| compound | space group | theory | calculated bandgap energy [eV] |
|---|---|---|---|
| GdAs$_{23}$Te$_{12}$Se$_{24}$ | Cm | HSE06 | 1.14 |
| AlGaTlKSe$_4$ | I222 | HSE06 | 3.41 |
| Cd$_{31}$Hg$_5$Te$_{28}$Se$_8$ | P$\bar{4}$m2 | HSE06 | 1.04 |
| Zn8Ge3SiO16 | P2 | evGW0 | 4.83 |